First-principles data

## BaLaZn2In2 in P-3m1
BLYP results
formation energy: -0.46 eV/atom